BaBAsO5 [P3121, No. 152], B(i)^{×} defect, cell size N_atoms = 24 by HSE06 -> largest atomic shift in the host crystal 2.445 Å